With PBE, we obtain for CHf<sub>4</sub>N<sub>3</sub> in Pm-3m a formation energy of -1.61 eV/atom.

Calculations on HfO<sub>9</sub>Sr<sub>3</sub>Ti<sub>2</sub> in P4/mmm with SevenNet-l3i5 (machine-learned potential) yield a formation energy of -3.20 eV/atom.

With PBEsol, we obtain for AsBGaSb in Pmm2 a formation energy of 0.18 eV/atom.

Calculations on CuF<sub>2</sub> (copper(II) fluoride) in Pbca with SevenNet-l3i5 (machine-learned potential) (remark: not the ground state; doubtful: it includes the strain energy of another functional's geometry) yield a formation energy of -1.53 eV/atom. In the lab, CuF2 (P21/c) shows a formation enthalpy of -131.2 kcal/mol (298 K).

With optB88-vdW, we obtain for LuCdSn in F-43m a formation energy of -0.11 eV/atom.

With PET-OMat-S (machine-learned potential), we obtain for N<sub>4</sub>NbTaV<sub>2</sub> in Pmm2 a formation energy of -1.17 eV/atom.

With PET-OMat-S (machine-learned potential), we obtain for P<sub>2</sub>SrV in Cmce a formation energy of -0.68 eV/atom.

Calculations on Al<sub>3</sub>B<sub>4</sub>InN<sub>8</sub> in Pmm2 with LDA (remark: doubtful: it includes the strain energy of another functional's geometry) yield a formation energy of -0.69 eV/atom.

With PET-OMAD-S (machine-learned potential), we obtain for Be<sub>2</sub>Hg<sub>3</sub>S<sub>8</sub>Zn<sub>3</sub> in P3m1 a formation energy of -0.57 eV/atom.

With MACE-MPA-0 (machine-learned potential), we obtain for GaO<sub>3</sub>Sc in R-3 a formation energy of -2.79 eV/atom.

Calculations on CaO<sub>6</sub>Sn<sub>2</sub>Sr in Fm-3m with r2SCAN yield a formation energy of -2.42 eV/atom.

Calculations on Nb2WMoS8 in Cm with PBE+D3(BJ) yield a formation energy of -1.06 eV/atom.

Calculations on O<sub>4</sub>TiV in Pc with PBE yield a formation energy of -2.67 eV/atom.

With PBE, we obtain for Ni<sub>2</sub>Pt in Immm (remark: doubtful: it includes the strain energy of another functional's geometry) a formation energy of -0.04 eV/atom.

Calculations on N<sub>3</sub>Nb<sub>2</sub>Ta<sub>4</sub> in C2/m with MACE-MPA-0 (machine-learned potential) yield a formation energy of -0.90 eV/atom.

Calculations on TaPt2S6 in C2/m with r2SCAN+D3(BJ) yield a formation energy of -0.67 eV/atom.

With r2SCAN, we obtain for O<sub>6</sub>SnSr<sub>2</sub>Ti in I4/m a formation energy of -3.00 eV/atom.

Calculations on Ba<sub>3</sub>O<sub>9</sub>Ti<sub>2</sub>Zr in P4mm with PBE (remark: doubtful: it includes the strain energy of another functional's geometry) yield a formation energy of -3.13 eV/atom.

With PBE, we obtain for MoSi<sub>8</sub>Ti<sub>3</sub> in P2/m a formation energy of -0.40 eV/atom.

Calculations on ordered Mg<sub>0.5</sub>Zn<sub>0.5</sub>O in Cm (Cm ordered phase, 50% dissimilar pairs) with WC yield a formation energy of -2.12 eV/atom.

Calculations on C<sub>2</sub>NbSi in R3m with rev-vdW-DF2 (remark: doubtful: it includes the strain energy of another functional's geometry) yield a formation energy of 0.11 eV/atom.

With PBE+D3(BJ), we obtain for Ga<sub>3</sub>InSSe<sub>3</sub> in P3m1 a formation energy of -0.55 eV/atom.

Calculations on ordered InTe<sub>0.5</sub>Se<sub>0.5</sub> in R3m with r2SCAN (remark: doubtful: it includes the strain energy of another functional's geometry) yield a formation energy of -0.55 eV/atom.

With SevenNet-0 (machine-learned potential), we obtain for AsC<sub>2</sub>ClMn<sub>4</sub> in P-6m2 a formation energy of -0.04 eV/atom.

With PBE, we obtain for MnSi in F-43m a formation energy of 0.71 eV/atom. As measured, MnSi (P213) has a formation enthalpy of -58.8 kJ/mol (298 K).

Calculations on Al<sub>2</sub>La<sub>3</sub>O<sub>9</sub>Ru in P4/mmm with PBE yield a formation energy of -2.82 eV/atom.

With PBE, we obtain for NiSiV in F-43m a formation energy of -0.32 eV/atom.

With PBEsol, we obtain for Ag<sub>2</sub>CuMo<sub>2</sub> in I4mm a formation energy of 0.40 eV/atom.

With SCAN, we obtain for GeSSnTe in P4/mmm (remark: doubtful: it includes the strain energy of another functional's geometry) a formation energy of -0.05 eV/atom.

With PET-OMAD-S (machine-learned potential), we obtain for Al<sub>4</sub>CuRu in P4/mmm a formation energy of -0.27 eV/atom.

With PET-OMAD-S (machine-learned potential), we obtain for Al<sub>4</sub>AsN<sub>3</sub> in Pmm2 a formation energy of -0.99 eV/atom.

With r2SCAN, we obtain for Al<sub>4</sub>MoTi in Amm2 a formation energy of -0.34 eV/atom.